| crystal | space group | case | theory | result |
|---|---|---|---|---|
| SnGe<sub>3</sub>S<sub>4</sub> | No. 6 | +0.5% uniaxial strain along [100] | PET-OMAD-S (machine-learned potential) | strain energy E<sub>s</sub> 0.055 meV atom⁻¹; uniaxial stress (tension positive) 0.174 GPa |
| Zn<sub>2</sub>Hg<sub>2</sub>S<sub>3</sub>Se | No. 25 | -1.6% uniaxial strain along [100] | SevenNet-l3i5+D3(BJ) (machine-learned potential) | strain energy E<sub>s</sub> 0.896 meV atom⁻¹; uniaxial stress (tension positive) -0.784 GPa |
| GaAlAsSb | P3m1 | +1% biaxial strain in the (0001) plane | MACE-MPA-0+D3(BJ) (machine-learned potential) | strain energy E<sub>s</sub> 2.090 meV atom⁻¹; half-trace of the in-plane stress tensor (compression negative) 1.290 GPa |
| hcp Fe | - | +1% biaxial strain in the (0001) plane | MEAM (force field) | strain energy E<sub>s</sub> 2.007 meV atom⁻¹; half-trace of the in-plane stress tensor (compression negative) 2.642 GPa |
| wurtzite GaAs | No. 186 | -2.4% uniaxial strain along [1-100] | GFN1-xTB (tight binding) | strain energy E<sub>s</sub> 3.595 meV atom⁻¹; uniaxial stress (tension positive) -2.007 GPa |
| Ti<sub>2</sub>W<sub>5</sub> intermetallic | No. 69 | +2% uniaxial strain along [100] | PET-OMAD-S (machine-learned potential) | strain energy E<sub>s</sub> 3.998 meV atom⁻¹; uniaxial stress (tension positive) 4.124 GPa |
| AuPb<sub>4</sub> intermetallic | No. 68 | +1.5% shear strain between [100] and [001] | EAM (force field) | strain energy E<sub>s</sub> 0.192 meV atom⁻¹; shear stress τ 0.141 GPa |
| half-Heusler YNiBi | F-43m | +3% biaxial strain in the (001) plane | DFT (PBEsol) | strain energy E<sub>s</sub> 22.89 meV atom⁻¹; half-trace of the in-plane stress tensor (compression negative) 5.363 GPa |
| HfZrC2 | P4/mmm | -3.6% uniaxial strain along [001] | PET-MAD-S 1.6 (machine-learned potential) | strain energy E<sub>s</sub> 25.65 meV atom⁻¹; uniaxial stress (tension positive) -18.74 GPa |
| GaAl2N3 | P-3m1 | +2.4% biaxial strain in the (0001) plane, other dimensions held | DFT (PBE) | strain energy E<sub>s</sub> 19.63 meV atom⁻¹; half-trace of the in-plane stress tensor (compression negative) 14.18 GPa |
| hafnium zirconium titanium oxide HfZrTi<sub>2</sub>O<sub>8</sub> | No. 21 | +1% biaxial strain in the (100) plane | DFT (PBE) | strain energy E<sub>s</sub> 1.496 meV atom⁻¹; half-trace of the in-plane stress tensor (compression negative) 1.918 GPa |
| LaLuO3 | P3m1 | +2% biaxial strain in the (0001) plane, other dimensions held | WC | strain energy E<sub>s</sub> 12.24 meV atom⁻¹; half-trace of the in-plane stress tensor (compression negative) 6.856 GPa |
| CdZnAl4O8 | Cm | +3.38% shear strain between [010] and [100] | SevenNet-0 (machine-learned potential) | strain energy E<sub>s</sub> 1.134 meV atom⁻¹; shear stress τ 1.036 GPa |
| hafnium zirconium titanium nitride HfZr<sub>2</sub>Ti<sub>3</sub>N<sub>6</sub> | No. 156 | +1% biaxial strain in the (11-20) plane, other dimensions held | SevenNet-0 (machine-learned potential) | strain energy E<sub>s</sub> 3.959 meV atom⁻¹; half-trace of the in-plane stress tensor (compression negative) 5.740 GPa |
| Ga2AlP2N | P3m1 | -1.5% biaxial strain in the (11-20) plane | DFT (PBEsol) | strain energy E<sub>s</sub> 4.894 meV atom⁻¹; half-trace of the in-plane stress tensor (compression negative) -3.105 GPa |
| scandium indium aluminum nitride ScInAl<sub>2</sub>N<sub>4</sub> | No. 82 | -1% biaxial strain in the (001) plane | DFT-LDA | strain energy E<sub>s</sub> 1.431 meV atom⁻¹; half-trace of the in-plane stress tensor (compression negative) -1.917 GPa |
| yttrium scandium indium nitride Y<sub>3</sub>Sc<sub>2</sub>InN<sub>6</sub> | No. 8 | +1% biaxial strain in the (001) plane | DFT (PBEsol) | strain energy E<sub>s</sub> 2.900 meV atom⁻¹; half-trace of the in-plane stress tensor (compression negative) 3.684 GPa |
| BiSbO<sub>4</sub> | No. 65 | +1.6% biaxial strain in the (001) plane, other dimensions held | MACE-MPA-0 (machine-learned potential) | strain energy E<sub>s</sub> 7.120 meV atom⁻¹; half-trace of the in-plane stress tensor (compression negative) 4.641 GPa |
| cadmium silicide Cd<sub>7</sub>Si | No. 123 | -0.5% uniaxial strain along [001] | PET-MAD-S 1.6 (machine-learned potential) | strain energy E<sub>s</sub> 0.084 meV atom⁻¹; uniaxial stress (tension positive) -0.265 GPa |
| In<sub>3</sub>Al<sub>2</sub>P<sub>3</sub>As<sub>2</sub> | No. 8 | +1.5% biaxial strain in the (001) plane | PET-OMat-S (machine-learned potential) | strain energy E<sub>s</sub> 3.732 meV atom⁻¹; half-trace of the in-plane stress tensor (compression negative) 1.574 GPa |
| Al<sub>2</sub>AsP | No. 156 | +3% biaxial strain in the (10-10) plane, other dimensions held | SevenNet-0 (machine-learned potential) | strain energy E<sub>s</sub> 22.04 meV atom⁻¹; half-trace of the in-plane stress tensor (compression negative) 4.989 GPa |
| SnPtS4 | P2/m | +2% biaxial strain in the (100) plane | PBE+D3(BJ) | strain energy E<sub>s</sub> 8.318 meV atom⁻¹; half-trace of the in-plane stress tensor (compression negative) 3.308 GPa |
| IrRhPd<sub>2</sub> intermetallic | No. 12 | -3% uniaxial strain along [001], other dimensions held | MACE-MPA-0 (machine-learned potential) | strain energy E<sub>s</sub> 19.02 meV atom⁻¹; uniaxial stress (tension positive) -14.51 GPa |
| scandium aluminum oxide ScAlO<sub>3</sub> | No. 161 | -0.8% biaxial strain in the (0001) plane | DFT (PBEsol) | strain energy E<sub>s</sub> 1.987 meV atom⁻¹; half-trace of the in-plane stress tensor (compression negative) -3.942 GPa |